eighth transition state in the aqueous cleavage of the Si-N bond of Si(NH2)2(OH)-N(SiH3)2 (a cluster model of silicon nitride) by water (helped by H3PO4), 3 further explicit waters, etchant at 1 mol/L, associative path; at this point: H transfer by B3LYP-D4/C-PCM -> r(Si–N_leaving) 1.849 Å, magnitude of the imaginary wavenumber 174 cm^-1
gas-phase reaction Si(CH3)3(NHSi(CH3)3) + SiCl(OSiH3)3 → SiCl(CH3)3 + Si(CH3)3(NHSi(OSiH3)3), second reactant: a molecular model of a chloride; surface modeled: silica by ωB97X-D3(BJ) -> distance between the Si and N atoms of the reacting bond in the first reactant 1.73 Å, MBO(Si–N) for the reacting bond in the first reactant 1.08, net atomic charge on the first reactant's reaction-site Si from Hirshfeld population analysis 0.42 e, length of the reacting Si–Cl bond in the second reactant 2.06 Å, Mayer bond order of the reacting Si-Cl bond in the second reactant 1.12, net atomic charge of the reacting Si in reactant 2 by Hirshfeld partitioning 0.57 e